Calculated properties

We ran r2SCAN on a Zn atom (bonded to 4 O; 3.76 Å from the defect) at an O vacancy holding one H (charge +1; as H on metal; the missing O was bonded to 4 Zn; nearest metals Zn at 1.9 Å, Zn at 1.9 Å, Zn at 2.1 Å, Zn at 2.6 Å and Zn at 3.2 Å) in amorphous oxide of In and Zn in the atomic ratio 1:5 (remark: not checked against measurements; a learned potential made the glass; without the cell's charged background, about 0.2 eV higher per unit of positive charge; with the core hole its sign may differ) and found that its initial-state chemical shift of the Zn 1s binding energy from its mean in the defect-free film is -0.23 eV and its defect-induced initial-state shift in the Zn 1s binding energy of the same atom is -0.01 eV.
We ran r2SCAN on vacancy-mediated niobium diffusion in Al1 Sc1 [Pm-3m] (on the Sc sublattice, in a pair with one Sc vacancy) (remark: not checked against measurements) and found that its solute–vacancy binding enthalpy at 0 K (positive when the pair is bound) is 0.17 eV.
We ran PBEsol on HSE06 geometries on silicon on the nitrogen site neighboring nitrogen-site oxygen ($\mathrm{Si_{N}}$–$\mathrm{O_{N}}$) in β-silicon nitride [P6$_{3}$/m] (charge -1, spin 1/2, on the N site with 3 Si at a mean 1.74 Å and the N site with 3 Si at a mean 1.74 Å, about C1 symmetry, nucleus: Si with 1 O at 1.66 Å, 2 N at 1.73 to 1.75 Å and 1 Si at 2.17 Å, 3.22 Å from the atom with the most spin) and found that its spin density integrated over the atom's Voronoi cell is 0.021 electrons.
We ran r2SCAN on an O atom (bonded to 3 Ga; 2.92 Å from the defect) at an O vacancy with one H 3.3 Å away (charge -1; as H on metal; the missing O was bonded to 2 Ga and 1 Zn; the metals nearest to the vacant site are In at 1.5 Å, Ga at 1.8 Å, Zn at 2.1 Å, In at 3.2 Å and Ga at 3.3 Å) in a-InGaZnO (In:Ga:Zn = 1:2:1) (remark: not checked against measurements; a learned potential made the glass; metals trap two of the electrons, and in HSE06 such forms are almost never as stable as charge +1; without the cell's charged background, about 0.2 eV higher per unit of positive charge; with the core hole its sign may differ) and found that its initial-state chemical shift of the O 1s binding energy from its mean in the defect-free film is -0.15 eV and its defect-induced initial-state shift in the O 1s binding energy of the same atom is -0.16 eV.
When H diffusion along the coincidence interface between Cu (111) and the Ta-terminated (0001) face of WC-type TaN (4:3 coincidence cell, rotation angle 30°, TaN strained by -0.6% and -0.6%) is calculated with PBEsol (remark: the same calculation in r2SCAN missed its lab check; an idealized interface), the interstitial H migration energy along [-101] is 0.47 eV and the interstitial H migration energy along [1-21] is 0.47 eV.
We ran LDA on r2SCAN+rVV10 geometries on an unsupported (001) nanosheet comprising 6 cationic layers of orthorhombic Pca21-ZrO$_{2}$ (polar c axis, 1×2 cell, 2 OH⁻ on the P+ face and 2 H⁺ on the P− face, 2 Gd_Zr + 1 V_O per 53 Å² cell, Gd in the outermost cation layer of the P− face) (remark: not checked against measurements; includes a lasting rearrangement of the host; sensitive to the arrangement of H) and found that its change in E$_{vac}$(positive polar face) − E$_{vac}$(negative polar face) due to doping is -0.83 eV.
When a Cl atom (bonded to Al of the surface) of the adsorbed product of the step TaCl5 → TaCl4* + Cl* on pristine aluminum (111) substrate (coverage = 0.91/nm2) is calculated with r2SCAN ΔSCF on r2SCAN+rVV10 geometries (remark: its lab check passed, but had no case like this; the product may have lower forms), the Cl 2p3/2 BE (vs. E$_{F}$, one-point calibration to experiment) is 198.03 eV.
When a freestanding (001)-oriented antipolar Pbca HfO$_{2}$ thin film with a thickness of 6 cation layers (bare slab with 2 Al replacing surface-layer Hf and 1 oxygen vacancy per 52 Å² in-plane cell, indices in the 10.0 × 5.2 × 5.0 Å basis) is calculated with r2SCAN+rVV10 (remark: not checked against measurements), the solution energy relative to corundum and monoclinic HfO$_{2}$ is 0.035 eV per Al and the change in vacuum-level offset upon doping (face nearer the dopants minus far face) is -0.88 eV.